Calculated properties

Ga2PSb (space group P-4m2) was studied in DFT (r2SCAN) (remark: without LO-TO splitting), where its highest zone-center phonon equals 329 cm-1. Within DFT-LDA, a two-dimensional crystal of ZrSeTe is found to have a calculated band gap of 0.17 eV. Al7Cu3Co2Ru2 (space group P4mm) ((001) plane strained biaxially by +1.6%) was studied in PET-OMat-S (machine-learned potential), where its volume equals 13.1 Å³/atom. Within DFT (PBE), Mg4PbSe5 (space group I4/mmm) (under an applied pressure of 3 GPa) is found to have a calculated band gap of 0.28 eV.